orthorhombic CdHg3SeTe3 (Pmm2, #25), Hg_Cd^0 center, 32-atom cell, from the pure elements by vdW-DF-cx (remark: doubtful: it includes the strain energy of another functional's geometry) => formation energy 0.33 eV
Hf3SnSe2S6, V_Se^0 center in a sheet, 36-atom cell, from the pure elements by RPBE (remark: doubtful: it includes the strain energy of another functional's geometry) => formation energy 0.79 eV